1. ScZrTaO6 (No. 102): DFT (r2SCAN) volume per atom 12.2 A^3/atom
2. MgPtPd2 (No. 123), ε_biax = -2% in the (001) plane: DFT-PBEsol (remark: without LO-TO splitting) highest optical phonon frequency at Γ 287 cm-1
3. CaMg3P2N6 (P1): HLE17 reciprocal of the direction-averaged inverse hole effective mass 1.478 m0
4. Cs2N3Br (No. 127): revTPSS volume per atom 28.5 A^3/atom
5. ordered In0.75Al0.25As0.25P0.75 (No. 25): MACE-MPA-0 (machine-learned potential) (remark: without LO-TO splitting) highest optical phonon frequency at Γ 388 cm-1
6. Mn2FeSi (F-43m): DFT (r2SCAN) (remark: not the ground state) formation enthalpy -0.10 eV/atom
7. Si3GeSn2 (No. 119): GLLB-SC conduction-band effective mass 0.10 m0
8. CdLa3Y2 (No. 123): mBEEF volume per atom 33.8 A^3/atom